An added N atom (bonded to 3 Si at 1.78 to 1.97 Å; 0.3 Å into the amorphous SiO2 from the interface at the Si face (0001) of 4H-SiC) at a C dangling bond (backed by three Si, a C adatom over a second-layer C) with N in place of the C (charge -1; spin moment 1 μB; 0.3 Å into the amorphous SiO2 from the interface at the Si face (0001) of 4H-SiC) in a stack of SiO2 on the (0001) and (000-1) surfaces of 4H-SiC was studied in r2SCAN ΔSCF on HSE06 geometries (remark: atoms' shifts narrowly missed their lab check; one small model of the interface; the mean of any spin-split line; its carriers may lie in a trap of the stack's own; atoms move off their sites), where its N 1s XPS peak position in binding energy (4H-SiC VBM at zero, calibrated to one measured peak) equals 394.21 eV.
Within harmonic transition-state theory on RPBE//rev-vdW-DF2, the dissociation of adsorbed CH2CCH into adsorbed CHCCH and H on Ir(100) is found to have a log₁₀ of the forward rate constant k_f (s⁻¹) at 200 °C of 1.0, a log₁₀ of the forward rate constant k_f (s⁻¹) at 300 °C of 3.1, a log₁₀ of the forward rate constant k_f (s⁻¹) at 400 °C of 4.7 and a 300 °C reverse rate constant per site at unit coverages, log10(k/s⁻¹) of 5.1.
Within r2SCAN+rVV10, layered hexagonal AlN co-doped with 16.7 cat% Zn and 16.7 cat% Ti, held flat (-1% biaxial strain relative to the wurtzite phase's (0001) plane, one Al32Zn8Ti8N48 SQS cell) (remark: not checked against measurements) is found to have an a-axis length of 3.132 Å and a c-axis lattice parameter of 4.571 Å.
Within TASK, interstitial O near the HfO2/Si(001) interface (6.5 Å into the amorphous HfO2 from interface 1, the upper (001) face of Si against HfO2, bonded to 3 Hf + 1 O at charge 0, bonded to 3 Hf at charge -2) (remark: one site in one model; one charge is only metastable; includes a wider rearrangement of the stack; its depth differs with its charge; the same calculation in HSE06 missed its lab check) is found to have a defect level (0/-2) above E_V of silicon of -1.65 eV.
The band of the bend of SiH bonded to three Si (the lower in wavenumber of 2 such; 2 modes per cell) at the reacting site after the step Ge2H6(g) → GeH3* + GeH3* (at two bonded surface atoms (bare Si and bare Ge)) on otherwise H-terminated Si(110) (slab model with a cell area of 1.3 nm²) was studied in DFT-PBEsol (remark: the product may have lower forms), where its intensity-weighted centroid of the harmonic frequencies equals 577 cm⁻¹.
The solute element Ag at the (111)-oriented free surface of Al (#225) ((332) vicinal, no reconstruction, step B (close-packed, triangular microfacet), 13.1 Å terraces, 1 Ag/8.5 Å of step, vs. first-layer Ag_Al at mid-terrace) was studied in RPBE on rescaled PBEsol geometries (remark: not checked against measurements; sensitive to the k-mesh), where its relative energy of the solute on a step-edge Al lattice site equals -0.28 eV, its relative energy of the solute on a first-layer Al lattice site at the base of the step equals 0.09 eV, its relative energy of the step-bound adatom configuration (additional Al atom taken at the bulk energy per atom) equals -0.09 eV and its E_site (solute adatom on the terrace, μ_Al = E_bulk per atom) equals 0.46 eV.
Within DFT-HSE06, Zn_Hf defect near the interface between amorphous HfO2 and the amorphous InGaZnO4 beneath it (1.3 Å from interface 2 in a-HfO2, coordinated by 6 O) (remark: one site in one model) is found to have a net spin polarization N↑ − N↓ in charge state +2 of 0.00 Bohr magnetons, a closest-neighbor bond length of the Zn atom, to O, charge state +2 of 1.917 Å and an IAO partial charge on Zn (charge state +2) of 1.51 e.
The band of the skeletal bend at CH bonded to two C and Ru (mixed with the antisymmetric Ru-C stretch of CH bonded to two C and Ru; the lower in wavenumber of 2 such; 2 modes per cell) at the reacting site before the step O-Ru(C5H5)* + HCOOH → O-Ru(O2CH)* + CpH (earlier: RuCp2 binds at O-H and loses Cp as CpH) on (101)-oriented alpha-cristobalite SiO2 with 4.9 Q3 Si-OH surface sites per nm² (slab model with a cell area of 1.6 nm²) was studied in DFT-PBEsol (remark: such values missed their lab check in r2SCAN+rVV10), where its intensity-weighted centroid of the harmonic frequencies equals 567 cm⁻¹.
Within PBEsol ΔSCF on r2SCAN+rVV10 geometries, a Cl atom (bonded to Zr, and to Hf of the surface; one of 2 alike) of intact adsorbed ZrCl4 on clean (001)-oriented monoclinic HfO2 surface (coverage = 0.95/nm2) (remark: not checked against measurements; the surface is metastable, as it has a lower form; partly dissociated, with a bond stretched by over 18%; a bond of the surface opens) is found to have a Cl 2p3/2 binding energy shift relative to Cl bonded to Zr in gas-phase ZrCl4 of -1.83 eV.
Within binary-encounter-Bethe (BEB) theory on G0W0 levels//ωB97X-D3(BJ), gaseous SnH3(OSiMe3) (name: trihydrido(trimethylsiloxo)tin) (remark: not checked against measurements) is found to have a total electron impact ionisation cross-section at 100 eV of 18.9 Å², a total electron impact ionisation cross-section at 200 eV of 14.6 Å², a total electron impact ionisation cross-section at 500 eV of 8.40 Å² and a total electron impact ionisation cross-section at 1000 eV of 5.05 Å².
Within HSE06 (partly with r2SCAN force constants) + T-matrix and Boltzmann transport, zinc vacancies in Te1 Zn1 (#216) (charge state -2, free-carrier scattering neglected, defect concentration 1 × 10²⁰ cm⁻³) (remark: the same calculation in r2SCAN missed its lab check on dopants that give free carriers; the defect's scattering is probably a little low; a lower structure may have been missed; this charge state may not be the stable one) is found to have a loss of lattice thermal conductivity (LTC) at 300 K of 50 % and an additional thermal resistivity at 300 K of 56 m K/kW.
Within DFT-HSE06, a pair made of a Zn-on-Al substitution and an O-site vacancy in alpha-Al2O3 (charge +2, spin 1/2, about C1 symmetry, nucleus: O with 3 Al at 1.87 to 2.02 Å and 1 Zn at 2.00 Å, with the most spin) is found to have an a_iso(¹⁷O) of -28.9 MHz, a ¹⁷O anisotropic HFCC A_aniso (A∥ = A_iso + 2A_aniso) of -34.3 MHz, an e²qQ/h for ¹⁷O of -4.60 MHz, an EFG asymmetry parameter η of 0.51, a net spin within the atom's Voronoi cell of 0.204 electrons and a N_s↑ − N_s↓ in the atom's PAW sphere of 0.005 electrons.
Vanadium (V, which isn't a vacancy) on Ga's site in zinc-blende GaAs (F-43m) (charge 0, spin 1, about Td symmetry, nucleus: V with 4 As at 2.47 Å, part of the defect and with the most spin) was studied in PBEsol on HSE06 geometries (remark: not checked against measurements), where its ⁵¹V quadrupolar coupling constant equals 0.00 MHz.
Within DFT-r2SCAN, a Si vacancy with added H near the interface of pseudomorphic Si0.5Ge0.5 on Si(001) (3.4 Å into the Si from interface 1) (remark: one site in one model; the defect moves or rebonds away from this site; not checked against measurements) is found to have an energy released on binding a free H atom, with the defect in charge state -1 both before and after of 3.02 eV.
an As dangling bond (backed by two Ga and one In) with added OH near the interface of Al2O3 on In0.5Ga0.5As(110) (1.0 Å inside In0.5Ga0.5As from its lower (110) interface with Al2O3 (interface 2)) was studied in DFT-HSE06 (remark: one site in one model; one charge is only metastable; a lower structure may be missing; the passivant also bonds to other atoms; this method missed its lab check), where its E(0/-1) − E_V, with E_V of In0.5Ga0.5As equals 1.33 eV, its E(0/-2) − E_V, with E_V of In0.5Ga0.5As equals 1.25 eV and its E(-1/-2) − E_V, with E_V of In0.5Ga0.5As equals 1.18 eV.
Within rev-vdW-DF2, Mo((CH3)3CN)2(N(CH3)2)2* dissociating to Mo((CH3)3CN)(N(CH3)2)2* + (CH3)3CN* on Mo(110) with θ(Al) = 14.3 nm⁻² (periodic surface cell of 1.75 square nanometres) (remark: this method missed its lab check on clean surfaces' barriers; the saddle has no imaginary mode on a rigid slab) is found to have a forward barrier E_a,fwd, referenced to the adsorbed reactant of 0.55 eV, an apparent activation energy relative to the gas-phase reactant of -1.52 eV and a difference in gas-referenced transition-state energy between the covered and clean surfaces (covered − clean) of 2.69 eV.
Within rev-vdW-DF2//r2SCAN+rVV10, the reaction O-H* + HfCp(NMe2)3 → O-Hf(C5H5)(NMe2)2* + HNMe2 (first ligand exchange) on monoclinic ZrO2(-111) hydroxylated to 4.5 bridging OH/nm² (computational cell spanning 1.33 nm^2) (remark: r2SCAN+rVV10 missed its lab check on barriers) is found to have a reaction barrier with respect to the adsorbed initial state of 0.29 eV, a transition-state energy relative to the separated reactants of -0.90 eV, a reverse activation energy relative to the adsorbed products of 1.16 eV and an overall E_a (max. rise from any state to a later state, incl. desorption) of 0.29 eV.
An ordered alloy formed by replacing 1 out of every 16 Ge atoms with Ti in Ge (#227) (charge-neutral Ge15Ti cell with F-43m symmetry, sheared on the (111) plane in the [11-2] direction, remaining stresses relaxed to zero) was studied in DFT-r2SCAN, where its Ge–Ge distance for the most elongated Ge–Ge neighbor pair under 0% shear strain equals 2.461 Å, its Ge–Ge distance for the most elongated Ge–Ge neighbor pair under 1.4% shear strain equals 2.465 Å, its Ge–Ge distance for the most elongated Ge–Ge neighbor pair under 3.5% shear strain equals 2.472 Å, its Ge–Ge distance for the most elongated Ge–Ge neighbor pair under 7% shear strain equals 2.482 Å, its Ge–Ge distance for the most elongated Ge–Ge neighbor pair under 10.5% shear strain equals 2.495 Å and its Ge–Ge distance for the most elongated Ge–Ge neighbor pair under 14% shear strain equals 2.510 Å.
Within DFT-r2SCAN, a pair made of a Si-on-In substitution and a P-site vacancy in zinc-blende InP (#216) (charge 0, atom: Si with 3 P at 2.34 to 2.35 Å, part of the defect) (remark: the vacancy's electrons may be shared out unevenly) is found to have a QTAIM atomic charge of Si in the ground state of 0.97 e.
Within binary-encounter-Bethe (BEB) theory on G0W0 levels//ωB97X-D3(BJ), gaseous NbF3Cl2 (name: dichlorotrifluoroniobium) (remark: not checked against measurements) is found to have a total electron impact ionisation cross-section at 200 eV of 11.4 Å², a total electron impact ionisation cross-section at 500 eV of 7.11 Å² and a total electron impact ionisation cross-section at 1000 eV of 4.42 Å².
Within rev-vdW-DF2, solid Er(C5H4SiMe3)3 (C5H4SiMe3 has SMILES C[Si](C)(C)c1cc[cH-]c1) (molecular crystal, space group Pbca, 8 formula units per primitive cell, an ordered model of a disordered crystal) is found to have a density ρ of 1.504 g cm⁻³, a shortest cell axis length of 8.116 Å, a lattice constant along the cell axis of intermediate length of 22.024 Å and a largest lattice constant of 28.611 Å.
Within RPBE on r2SCAN+rVV10 geometries, a ferroelectric Pca2_1 Hf0.5Zr0.5O2(001) film sandwiched between N-terminated TiN(111) electrodes under short-circuit conditions (8 cation planes thick, ordered alloy, rock-salt TiN strained to fit the film, abrupt single-domain model, polarization counted from cubic fluorite, with 1 O removed for each outermost cation at its top interface, polarized away from the top interface) (remark: not checked against measurements; an electrode reconstructed in the reference capacitor) is found to have a change in electron barrier height at the top interface relative to the stoichiometric interface of -0.40 eV.
Within rev-vdW-DF2, an ordered monolayer of the alcohol C4H10O (R-OH → RO* + ½ H2, R = butyl) on bare Ni(111) (3.85 molecules per nm², 1 per cell) is found to have a number of gauche defects in the chains of 0 per cell, an average number of bonds to the surface of 3 per molecule and a mean O_ads–Ni_surf bond length of 1.96 Å.
Within rev-vdW-DF2, the SiI3-elimination step cyclo[C(CH3)(SiI3)CHCHCHCH]* → (MeCp)* + SiI3* on an Si-terminated HfSi(210) slab (cell axes ordered b < c < a) (remark: not checked against measurements; an adsorbate has partly split) is found to have a ΔE of reaction with adsorbates at infinite separation of -1.75 eV.